{"compound": "C", "space_group": "Fd-3m, cubic", "system": "Ge_C-C_i, charge -1, spin 1/2, about Cs symmetry, nucleus: Ge with 5 C at 1.80 to 2.08 Å, part of the defect, 2.43 Å from the atom with the most spin", "method": "HSE", "remark": "the isotropic part lacks core polarization", "isotropic hyperfine coupling A_iso of the ⁷³Ge nucleus [MHz]": -1.23, "⁷³Ge axial hyperfine parameter b (defined by A∥ = a + 2b) [MHz]": -0.16}
{"compound": "Zn4SeS3", "space_group": "P-43m", "system": "interstitial Mo, an ordered alloy", "method": "r2SCAN with HSE06 band edges", "remark": "a lower state may be missing; less sure for a partly filled d or f shell; the host's gap may be too narrow", "double donor level (2+/+) above Ev [eV]": 1.58, "double donor level (2+/+) below Ec [eV]": 1.45, "donor level (+/0) above Ev [eV]": 2.43, "donor level (+/0) below Ec [eV]": 0.60, "acceptor level (0/−) above Ev [eV]": 2.91, "acceptor level (0/−) below Ec [eV]": 0.12}
{"compound": "wurtzite AlN", "system": "B_Al-Hf_Al, most favourable atomic arrangement for each defect charge", "method": "HSE", "remark": "not checked against measurements", "donor level (+/0) above Ev [eV]": 4.64, "pressure coefficient of ε(+1/0) − EV [meV/GPa]": 6, "d(EC − ET)/dp, +1/0 level [meV/GPa]": 38}
{"compound": "a-InGaO (In:Ga = 1:2)", "system": "O atom (neighbours Ga at 1.91 Å (which has 5 O), Ga at 1.93 Å (4 O), In at 2.21 Å (6 O), In at 2.35 Å (5 O); 2.06 Å from the defect) at an O vacancy (charge +2; the missing O was bonded to 1 In and 2 Ga; nearest metals In at 1.9 Å, Ga at 2.0 Å, Ga at 2.1 Å, In at 3.3 Å and In at 3.4 Å), spectrum broadened by 1 eV, photon energies calibrated using the experimental ZnO peak", "method": "LAK with a full core hole on r2SCAN geometries", "remark": "such values missed their lab check; a learned potential made the glass; includes a lasting rearrangement of the glass", "O K-edge absorption onset at a cross section of 0.25 Mb [eV]": 532.56, "O K-edge XAS intensity-weighted average energy (IWAE, 528–548 eV) [eV]": 538.59, "1st peak energy in O K-XANES (of 2 peaks) [eV]": 534.6, "absorption peak position E_peak at the O K edge (peak 2 of 2) [eV]": 536.7}
{"compound": "zinc-blende GaAs", "space_group": "F-43m", "system": "interstitial N, charge +1, Cs symmetry, local vibrational mode: the highest of 3, mainly a stretch of Ga-N", "method": "RPBE at r2SCAN's lattice", "remark": "the structure may be metastable in r2SCAN", "harmonic frequency calculated in the 64-atom host supercell with one k-point [1/cm]": 638}
{"compound": "ZrSiO4", "space_group": "I41/amd", "system": "Al on Si's site, net spin 1 μB at charge 0 and 0 μB at charge -1", "method": "r²SCAN", "remark": "the same atoms are lower as another defect; from an extrapolated curve; such values missed their lab check", "relaxation energy in charge state 0, from the equilibrium geometry of charge state -1 [eV]": 0.36, "mean number of phonons emitted (Huang–Rhys factor) on relaxing in charge state 0 from the charge -1 geometry": 5.1}
{"compound": "zero-bias MIM junction of FE Hf0.5Zr0.5O2(111) (Pca2_1) with Ru(0001) on both sides", "system": "6 cation planes thick, ordered alloy, hcp Ru strained to fit the film, abrupt single-domain model, polarization counted from cubic fluorite, with V in place of all the outermost cations and 1/2 O added for each outermost cation at its top interface", "method": "LDA on r2SCAN+rVV10 geometries", "remark": "not checked against measurements; sensitive to spin", "polarisation-induced change in mean electron barrier Δφn (both interfaces, up state minus down state) [eV]": 0.20}
{"compound": "arsenic solute at the Σ3[1-10](111) symmetrical tilt grain boundary in body-centered cubic molybdenum", "system": "replacing the least crowded molybdenum atom, one solute atom for every 0.69 nm²", "method": "r²SCAN", "remark": "this method missed its lab check", "segregation energy ΔE_seg from a bulk Mo substitutional site (negative if bound) [eV]": -0.70}
{"compound": "aqueous cleavage of the Si-O bond of Si(NH2)2(OH)-OSiH3 (a cluster model of silicon oxynitride) by HO2⁻ (keeping its O-O bond)", "system": "3 additional explicit H₂O, etchant at 1 mol L⁻¹, associative reaction path", "method": "PBE0-D3(BJ)/SMD//B3LYP-D4", "remark": "this method missed its lab check", "G_rel of the 3rd intermediate (adduct, T = 25 °C, zero at isolated reactants) [kJ/mol]": 16.2, "Gibbs free energy of the fourth transition state (Si-O bond cleavage) relative to the separated reactants at 25 °C [kJ/mol]": 51.7, "G(product complex) − G(separated reactants) at 25 °C [kJ/mol]": 5.9}
{"compound": "F on O's site in amorphous InGaZnO4 (cooled at 270 K/ps)", "method": "HSE06 (relaxed in HSE06)", "remark": "a learned potential made the glass; not checked against measurements; the sites that gave a value needn't be typical", "standard deviation over sites of the Fermi level, counted upwards from the conduction band minimum, at which the ion takes two electrons and parts into a neutral O vacancy and a distant ion (charge +1) [eV]": 0.20}
{"compound": "a free-standing (001) film of 6 cation layers cut from polar orthorhombic (Pca21) ZrO2", "system": "polar axis c, 1×2 cell, with 2 × (OH⁻ added on the positive face and H⁺ added on the negative face), doped with 1 Y for Zr and 1 interstitial H per 53 Å² cell, dopants in the outermost cation layer at the polarization's negative face", "method": "one-shot HSE06 on r2SCAN+rVV10 orbitals and geometries", "remark": "not checked against measurements; sensitive to the arrangement of H; the k-mesh can miss a band edge", "surface ionization energy at the positive end of the polarization [eV]": 7.45, "IP (P⁻ surface) [eV]": 6.53, "electron affinity (positive polarization face) [eV]": 2.22, "E_vac − E_CBM at the negative polar face [eV]": 1.30, "calculated band-gap energy (counting any surface states) [eV]": 5.23}
{"compound": "BaTiO3 (perovskite, 8 f.u. cell, 4 La in place of Ba, 4 Ga in place of Ti)", "system": "one quasirandom cell, stress-free, Cc space group, pseudocubic axes ordered a ≤ b ≤ c, monodomain, 0 K, strain fixed", "method": "DFT-LDA", "remark": "the same calculation in r2SCAN+rVV10 missed its lab check", "b-axis large-signal dielectric constant κ for a ±1 MV/cm field swing": 60.4, "induced dipole moment per unit volume along b at 1 MV/cm (dielectrically stiffer sense) [μC cm⁻²]": 5.15, "stored energy density at 1 MV/cm along the b axis for the stiffer field polarity [J/cm³]": 2.51, "b-axis polarization induced by a 1 MV/cm field of the softer polarity [μC cm⁻²]": 5.37, "dielectric energy density at 1 MV/cm applied in the more easily polarised sense of the b axis [J/cm³]": 2.64}